Computed values

When Co2NiSn (P4/mmm) is calculated with hybrid DFT (HSE06) (remark: doubtful: it relaxed to a cell whose proportions differ from the given one's by over 8%; without LO-TO splitting), the maximum zone-center phonon frequency (no LO-TO splitting) is 250 cm-1.

Experimentally, Mg2GeO4 (spinel, Fd-3m) has an optical gap of 5.1 eV (film, spectroscopic ellipsometry). We ran DD-r²SCANH on magnesium orthogermanate (I-42d) (-3% biaxial strain in the (001) plane) and found that its theoretical band gap is 7.04 eV.

We ran hybrid DFT (HSE06) on Mg2GdPt9 (R-3m) (on the lattice of Mg2GdNi9) (remark: doubtful) and found that its net magnetization is 0.57 μB per atom.

When LiIn5S4Se4 (P-42m) (+1% uniaxial strain along [110]) is calculated with evGW0@r²SCAN, the theoretical band gap is 2.36 eV.

We ran BLYP on Cu5Ni7 (P3m1) and found that its DOS near E_F (about ±0.4 eV) is 1.083 states/eV per atom, its spin polarisation in the vicinity of the Fermi level is -45.33 % and its maximum atom-resolved spin moment is 0.654 μ_B.

When Ba2UP2O10 (C2/m) is calculated with DFT-PBEsol, the ΔH_f is -2.92 eV/atom.

We ran hybrid DFT (HSE06) on CsAlS2 (C2/c) (-0.75% uniaxial strain along [010]) and found that its theoretical direct gap E_g,dir is 4.529 eV, its hole effective mass (harmonic mean over directions) is 1.933 mₑ, its E(ε) − E(0) is 0.118 meV/atom and its uniaxial stress (tension positive) is -0.131 GPa.

When VNi7Ge2 (I4/mmm) (at 4 GPa) is calculated with DFT (r2SCAN), the relative volume variation is -2.051 %.

When LaAlO (P4/nmm) (+2% biaxial strain in the (001) plane) is calculated with DFT (r2SCAN), the a is 4.073 Å, the cell parameter along the c axis is 8.395 Å, the volumetric mass density is 4.337 g/cc, the nearest-neighbor distance averaged over all atoms is 2.579 Å, the shortest Al nearest-neighbour distance is 3.008 Å and the distance from Al to its farthest first-shell neighbor is 3.008 Å.

When KNiRhCl6 (P312) is calculated with rMGGAC, the net magnetization is 0.22 μB per atom.

When ordered ZnS0.75Te0.25 (Pm) is calculated with DFT (r2SCAN), the bulk modulus is 68 GPa.

We ran DFT-PBEsol on Mn3Fe3PtCo (P4mm) (remark: doubtful) and found that its atomic volume is 11.1 Å³ per atom.

We ran hybrid DFT (HSE06) on La2Ti2O5Se2 (I4/mmm) and found that its optical absorption threshold at 10 per micron is 3.106 eV, its reflectance at 589 nm is 21.60 %, its n at 589 nm is 2.735, its extinction coefficient at 589 nm is 0.056, its n at 193 nm is 1.851 and its extinction coefficient at 193 nm is 1.375.

We ran r²SCAN+D3(BJ) on Cu2MoCl6 (R-3) (+1.5% biaxial strain in the (0001) plane, other dimensions held) and found that its DOS near E_F (about ±0.2 eV) is 0.515 states/eV per atom, its spin polarisation in the vicinity of the Fermi level is 99.95 %, its maximum atom-resolved spin moment is 2.046 μ_B, its E(ε) − E(0) is 1.545 meV/atom and its average in-plane normal stress (+ tensile, − compressive) is 0.965 GPa.

We ran DFT (r2SCAN) on Ti2Si5C7 (R3m) (-0.75% biaxial strain in the (0001) plane) and found that its atomic volume is 11.0 Å³ per atom.

We ran r²SCAN+SOC on YFeB (P4/nmm) (at 4 GPa) and found that its net magnetization is 0.41 μB per atom.